According to r2SCAN meta-GGA, Al₄Mg₃C₄S (P6₃/mmc) has a net magnetization of 0.00 μB per atom.
At the r²SCAN+rVV10 level, Mg3Si2Te6 (R-3) shows a net magnetization of 0.00 μB per atom.
According to r2SCAN meta-GGA, Ga₄Mn₁₂Na₄K₃As₁₂Te₄ (P3̄m1) has a net magnetization of 0.00 μB per atom.
At the HSE06 hybrid DFT level, Mg₉Ca₅LiP₉S (P3m1) shows a net magnetization of 0.00 μB per atom.
At the HSE06 hybrid DFT level, InZnLiN₂ (I2₁2₁2₁) shows a net magnetization of 0.00 μB per atom.
At the r2SCAN meta-GGA level, Zr₅C₄O (R3̄m) shows a net magnetization of 0.00 μB per atom.
According to r²SCAN+rVV10, BiTlGe₂Te₆ (R3) has a net magnetization of 0.00 μB per atom.
According to r2SCAN meta-GGA, Al₃Ga₃Sr₂Ba₂O₁₂Te (P23) has a net magnetization of 0.00 μB per atom.
According to r²SCAN+rVV10, Sc4Se3S (Pm-3m) has a net magnetization of 0.00 μB per atom.
At the r2SCAN meta-GGA level, Tc3O8 (Cmmm) (remark: the magnetic order is undecided) shows a net magnetization of 0.00 μB per atom.
At the r²SCAN+U level, ZnMo2O4 (Pnma) shows a net magnetization of 0.00 μB per atom.
At the r²SCANh level, Ti₂CaO₅ (Pbam) shows a net magnetization of 0.00 μB per atom.
At the r²SCAN+rVV10 level, TlIn5P6 (P31m) shows a net magnetization of 0.00 μB per atom.
According to r²SCAN+U+rVV10, V₅MnCl₁₂ (C2/m) has a net magnetization of 0.00 μB per atom.
At the r2SCAN meta-GGA level, BeCo₂Fe (P4/mmm) shows a net magnetization of 0.00 μB per atom.
At the vdW-DF-cx level, Sb₄Te₅ (P3̄m1) shows a net magnetization of 0.00 μB per atom.
According to r2SCAN meta-GGA, SrCs₃SiS₄I (C2/c) has a net magnetization of 0.00 μB per atom.
According to r²SCAN+rVV10, tetragonal rutile SnO₂ has a net magnetization of 0.00 μB per atom.
According to r²SCAN+rVV10, SnFe₂Ta₂Te (P4̄m2) has a net magnetization of 0.00 μB per atom.
At the r²SCAN+U level, Na₄CaFe₃P₄O₁₆ (P1̄) (remark: the magnetic order is undecided) shows a net magnetization of 0.14 μB per atom.
According to DFT (PBEsol), NiAs-type ScTe (P63/mmc) has a net magnetization of 0.00 μB per atom.
At the r²SCAN+rVV10 level, AuAgSb₂Te₂ (Cc) shows a net magnetization of 0.00 μB per atom.
According to r2SCAN meta-GGA, Pb₂PtZr₆ (P6̄2m) has a net magnetization of 0.00 μB per atom.
At the r2SCAN meta-GGA level, Bi₃PbHg₄ (I4/mmm) shows a net magnetization of 0.00 μB per atom.